Relaxed structures from a DFT study of these cases:
- MoCl5 adsorbed on GaN(0001), with OH on three in four of the top Ga atoms and H2O on the rest
- the reaction O-H* + MoCl5 → O-MoCl4* + HCl on GaN(0001), with OH on three in four of the top Ga atoms and H2O on the rest
- the reaction MoCl5 → MoCl5* (in which the surface's O-H bond parts) on GaN(0001), with OH on three in four of the top Ga atoms and H2O on the rest

They can include metastable forms and reference structures, such as a clean host or a free molecule. Learned potentials proposed many of the starting structures, and made any amorphous part.

A slab (Ga48H24N48O12), relaxed in r2SCAN+rVV10 with the first 57 atoms held:
132
Lattice="11.0056 0 0 -5.5028 9.5311 0 0 0 30" pbc="T T F"
H 1.828 0.011 6
H -0.904 1.588 6.001
H 1.827 3.166 6.001
H 7.331 3.188 6
H 4.599 4.765 6.001
H 7.33 6.343 6
H 1.828 6.365 6.001
H -0.904 7.942 6.001
H 1.828 9.52 6.001
N 7.339 0.003 7.021
N 4.586 1.588 6.954
N 10.085 1.588 7.021
N 1.836 3.18 7.021
N 7.339 3.174 7.02
N -0.917 4.766 6.954
N 4.582 4.765 7.021
N -3.667 6.357 7.02
N 1.836 6.351 7.021
N -0.921 7.942 7.021
N 4.586 7.942 6.954
N -3.667 9.528 7.02
Ga 3.708 0.068 7.604
Ga 0.917 1.588 7.64
Ga 6.341 1.589 7.604
Ga 3.708 3.109 7.604
Ga -1.795 3.245 7.604
Ga 0.839 4.766 7.604
Ga 6.42 4.765 7.64
Ga -1.795 6.286 7.604
Ga 3.708 6.422 7.604
Ga 0.917 7.942 7.64
Ga 6.342 7.943 7.604
Ga 3.708 9.463 7.604
N 3.668 0 9.56
N 9.171 0 9.56
N 0.917 1.588 9.56
N 6.42 1.588 9.56
N -1.834 3.177 9.56
N 3.668 3.177 9.56
N 0.917 4.766 9.56
N 6.42 4.766 9.56
N -1.834 6.354 9.56
N 3.668 6.354 9.56
N -4.586 7.943 9.56
N 0.917 7.943 9.56
Ga 1.834 0 10.198
Ga 7.337 0 10.198
Ga -0.917 1.588 10.198
Ga 4.586 1.588 10.198
Ga 1.834 3.177 10.198
Ga 7.337 3.177 10.198
Ga -0.917 4.766 10.198
Ga 4.586 4.766 10.198
Ga -3.668 6.354 10.198
Ga 1.834 6.354 10.198
Ga -0.917 7.943 10.198
Ga 4.586 7.943 10.198
N 7.331 0.002 12.145
N -0.917 1.602 12.132
N 4.588 1.586 12.144
N 1.836 3.167 12.134
N -0.917 4.773 12.138
N 4.593 4.773 12.148
N 7.339 6.337 12.142
N 1.836 6.355 12.145
N -0.912 7.947 12.137
N 4.582 7.95 12.143
N -3.67 9.52 12.129
N 7.328 3.175 12.153
Ga 9.169 0.02 12.776
Ga 0.916 1.571 12.771
Ga 6.414 1.586 12.819
Ga -1.839 3.191 12.793
Ga 3.675 3.177 12.775
Ga 0.915 4.756 12.766
Ga 6.423 4.76 12.827
Ga -1.829 6.363 12.794
Ga 3.673 6.361 12.784
Ga 0.915 7.946 12.794
Ga 6.425 7.928 12.775
Ga -1.839 9.53 12.79
N 9.179 0.044 14.714
N 0.924 1.56 14.699
N -1.836 3.211 14.728
N 3.669 3.184 14.713
N 0.931 4.744 14.711
N -1.822 6.372 14.73
N 0.922 7.933 14.741
N 6.418 7.908 14.709
N -1.853 9.524 14.723
N 6.402 1.572 14.783
N 6.412 4.754 14.789
N 3.673 6.38 14.752
Ga 1.837 3.148 15.275
Ga 1.83 6.345 15.299
Ga 4.596 7.982 15.288
Ga -0.903 1.633 15.362
Ga 4.549 1.582 15.383
Ga 7.345 3.159 15.429
Ga -0.907 4.787 15.375
Ga 4.571 4.768 15.39
Ga -3.649 6.341 15.396
Ga -0.918 7.955 15.398
Ga -3.681 9.504 15.375
Ga 1.852 9.52 15.389
O 4.201 1.731 17.195
O -0.617 1.821 17.174
O 1.767 2.883 17.199
O 7.549 3.164 17.243
O 4.211 4.866 17.2
O -0.537 4.985 17.171
O 1.881 6.066 17.219
O -3.381 6.47 17.212
O -0.743 8.275 17.199
O 4.602 8.284 17.205
O -3.991 9.357 17.193
O 2.15 9.365 17.201
H 2.549 2.302 17.423
H 0.877 2.416 17.385
H 2.706 5.513 17.419
H 3.755 8.771 17.431
H 5.424 8.848 17.392
H 1.029 5.593 17.454
H -3.603 8.514 17.485
H 4.299 0.85 17.592
H -1.335 2.349 17.555
H 7.156 2.382 17.648
H 4.392 4.027 17.644
H 1.411 8.898 17.619
H -1.338 5.193 17.669
H 7.023 5.91 17.717
H -1.262 7.652 17.719
